First-principles data

We ran r²SCAN on Y2PdGe3 (Pmm2, No. 25) and found that its average Bader volume of Y is 16.1 Å^3, its average Bader volume of Pd is 23.6 Å^3 and its average Bader volume of Ge is 22.9 Å^3.
We ran r²SCAN on LaHfTaN3 (P21/m) and found that its average Bader volume of La is 17.7 Å^3, its average Bader volume of Hf is 11.7 Å^3, its average Bader volume of Ta is 13.0 Å^3 and its average Bader volume of N is 12.3 Å^3.
When HfZr2Bi3 (Cmcm, No. 63) is calculated with r²SCAN+rVV10, the average Bader volume of Hf is 19.4 Å^3, the average Bader volume of Zr is 17.6 Å^3 and the average Bader volume of Bi is 31.3 Å^3.
When SrCa6Ag2 (C2/m, No. 12) is calculated with r²SCAN, the average Bader volume of Sr is 32.7 Å^3, the average Bader volume of Ca is 27.7 Å^3 and the average Bader volume of Ag is 63.0 Å^3.
We ran r²SCAN on BaHfN2 (P4/nmm) and found that its average Bader volume of Ba is 25.5 Å^3, its average Bader volume of Hf is 11.7 Å^3 and its average Bader volume of N is 17.2 Å^3.
When ordered MgSe0.5S0.5 (P3m1, No. 156) is calculated with r²SCAN, the average Bader volume of Mg is 6.6 Å^3, the average Bader volume of Se is 44.0 Å^3 and the average Bader volume of S is 40.6 Å^3.
We ran r²SCAN+U on burnsite (KCu7CdO2(SeO3)2Cl9) and found that its average Bader volume of K is 21.9 Å^3, its average Bader volume of Cu is 10.1 Å^3, its average Bader volume of Cd is 15.8 Å^3, its average Bader volume of O is 12.8 Å^3, its average Bader volume of Se is 17.5 Å^3 and its average Bader volume of Cl is 29.5 Å^3.
When BaCaMgGa (F-43m, No. 216) is calculated with r²SCAN, the average Bader volume of Ba is 30.8 Å^3, the average Bader volume of Ca is 18.0 Å^3, the average Bader volume of Mg is 34.7 Å^3 and the average Bader volume of Ga is 44.9 Å^3.
We ran r²SCAN+rVV10 on C15H19NO2S (P-1) and found that its average Bader volume of C is 9.3 Å^3, its average Bader volume of H is 6.3 Å^3, its average Bader volume of O is 18.9 Å^3, its average Bader volume of N is 11.2 Å^3 and its average Bader volume of S is 7.1 Å^3.
When LiAg2MnCl6 (P1, No. 1) is calculated with r²SCAN+U, the average Bader volume of Li is 3.9 Å^3, the average Bader volume of Ag is 20.0 Å^3, the average Bader volume of Mn is 11.4 Å^3 and the average Bader volume of Cl is 29.6 Å^3.
When Zr4Ga3Ge (Pmm2, No. 25) is calculated with r²SCAN, the average Bader volume of Zr is 16.3 Å^3, the average Bader volume of Ga is 21.5 Å^3 and the average Bader volume of Ge is 23.2 Å^3.
When C2H12FFeN6O8S2 (C2/c, No. 15) is calculated with r²SCAN+rVV10, the average Bader volume of F is 14.7 Å^3.
When KMn8O16 (P-1) is calculated with r²SCAN+U, the average Bader volume of K is 19.2 Å^3, the average Bader volume of Mn is 6.8 Å^3 and the average Bader volume of O is 12.2 Å^3.
When Hf2TaRh5 (Pbam) is calculated with r²SCAN, the average Bader volume of Hf is 12.2 Å^3, the average Bader volume of Ta is 12.8 Å^3 and the average Bader volume of Rh is 17.9 Å^3.
When BaCuPu2N4 (Cmcm, No. 63) is calculated with r²SCAN, the average Bader volume of Ba is 23.3 Å^3, the average Bader volume of Cu is 10.7 Å^3, the average Bader volume of Pu is 16.7 Å^3 and the average Bader volume of N is 13.6 Å^3.
When La3Mg2Ga (Cmmm, No. 65) is calculated with r²SCAN, the average Bader volume of La is 29.7 Å^3, the average Bader volume of Mg is 27.9 Å^3 and the average Bader volume of Ga is 33.8 Å^3.
When C10H12N2OS2 (P-1) is calculated with r²SCAN+rVV10, the average Bader volume of C is 9.9 Å^3, the average Bader volume of H is 6.2 Å^3, the average Bader volume of O is 14.2 Å^3, the average Bader volume of N is 12.9 Å^3 and the average Bader volume of S is 27.4 Å^3.
When MgPd (P4/mmm) is calculated with r²SCAN, the average Bader volume of Mg is 5.5 Å^3 and the average Bader volume of Pd is 25.9 Å^3.
When Sr3BiAlO6 (P2_1/c, No. 14) is calculated with r²SCAN, the average Bader volume of Sr is 16.3 Å^3, the average Bader volume of Bi is 21.8 Å^3, the average Bader volume of Al is 3.4 Å^3 and the average Bader volume of O is 14.8 Å^3.
When Na2AuAsI6 (R3, No. 146) is calculated with r²SCAN+rVV10, the average Bader volume of Na is 10.1 Å^3, the average Bader volume of Au is 31.2 Å^3, the average Bader volume of As is 19.0 Å^3 and the average Bader volume of I is 47.0 Å^3.
We ran r²SCAN+rVV10 on Cs2CaSnBr6 (Fm-3m) and found that its average Bader volume of Cs is 43.0 Å^3, its average Bader volume of Ca is 13.2 Å^3, its average Bader volume of Sn is 21.8 Å^3 and its average Bader volume of Br is 42.4 Å^3.
When CaAg5Zn7 (Imm2, No. 44) is calculated with r²SCAN, the average Bader volume of Ca is 14.3 Å^3, the average Bader volume of Ag is 19.4 Å^3 and the average Bader volume of Zn is 16.1 Å^3.
We ran r²SCAN on MnNb4C2S4 (P2/m, No. 10) and found that its average Bader volume of Mn is 10.7 Å^3, its average Bader volume of Nb is 11.8 Å^3, its average Bader volume of C is 12.0 Å^3 and its average Bader volume of S is 22.0 Å^3.
We ran r²SCAN on Fr2NaRh3F12 (R-3m) and found that its average Bader volume of Fr is 41.7 Å^3, its average Bader volume of Na is 7.7 Å^3, its average Bader volume of Rh is 12.2 Å^3 and its average Bader volume of F is 14.4 Å^3.
We ran r²SCAN on Nb2Co3Ge (P63/mmc) and found that its average Bader volume of Nb is 14.6 Å^3, its average Bader volume of Co is 12.4 Å^3 and its average Bader volume of Ge is 15.6 Å^3.
We ran r²SCAN+U on KAgUCl6 (P-31c) and found that its average Bader volume of K is 22.4 Å^3, its average Bader volume of Ag is 19.8 Å^3, its average Bader volume of U is 19.0 Å^3 and its average Bader volume of Cl is 34.7 Å^3.
We ran r²SCAN on PtRu2O6 (P-3m1) and found that its average Bader volume of Pt is 12.8 Å^3, its average Bader volume of Ru is 10.4 Å^3 and its average Bader volume of O is 11.0 Å^3.
We ran r²SCAN on YSc2Pd4Ga (R-3m, No. 166) and found that its average Bader volume of Y is 15.3 Å^3, its average Bader volume of Sc is 10.8 Å^3, its average Bader volume of Pd is 23.3 Å^3 and its average Bader volume of Ga is 14.5 Å^3.
We ran r²SCAN on Zn3Ga3Al2 (P-1, No. 2) and found that its average Bader volume of Zn is 16.1 Å^3, its average Bader volume of Ga is 18.4 Å^3 and its average Bader volume of Al is 13.2 Å^3.
We ran r²SCAN on Ba8AuZn2 (C2/m, No. 12) and found that its average Bader volume of Ba is 41.1 Å^3, its average Bader volume of Au is 54.5 Å^3 and its average Bader volume of Zn is 50.7 Å^3.
We ran r²SCAN on Pt2CuAg (R3m) and found that its average Bader volume of Pt is 16.9 Å^3, its average Bader volume of Cu is 10.8 Å^3 and its average Bader volume of Ag is 14.7 Å^3.
We ran r²SCAN on Pr2Co12P7 (P-6, No. 174) and found that its average Bader volume of Pr is 16.7 Å^3, its average Bader volume of Co is 10.5 Å^3 and its average Bader volume of P is 14.2 Å^3.